When a 2D sheet of ordered W$_{0.5}$Mo$_{0.5}$O$_{3}$ (Pm) (layer count 2) is calculated with rVV10, the harmonic mean of the directional hole effective masses is 1.236 m₀. We ran GGA-PBEsol on COSSi$_{2}$ (Cc) (remark: doubtful) and found that its harmonic mean of the directional hole effective masses is 1.646 m₀. We ran rVV10 on Ge$_{4}$MgO$_{6}$Sn (Pmm2) and found that its harmonic mean of the directional hole effective masses is 1.089 m₀ and its highest phonon frequency at q = 0 for the cell used in the calculation is 551.3 cm^-1. When Hf2AsO2Br (P21) is calculated with GGA-PBE, the harmonic mean of the directional hole effective masses is 0.609 m₀. When AgBiTeCl2 (Cmcm) is calculated with revPBE+D3(BJ), the harmonic mean of the directional hole effective masses is 1.165 m₀. When a 2D sheet of stannous oxide (Pmn2$_{1}$) (1 layer thick) is calculated with PBE+D3(BJ), the harmonic mean of the directional hole effective masses is 1.048 m₀. We ran LDA on GeN$_{4}$SiSn (I2$_{1}$2$_{1}$2$_{1}$) (remark: doubtful) and found that its harmonic mean of the directional hole effective masses is 1.812 m₀. We ran GGA-PBEsol on GeN$_{8}$Si$_{2}$Zr$_{3}$ (C2) (remark: doubtful) and found that its harmonic mean of the directional hole effective masses is 1.529 m₀.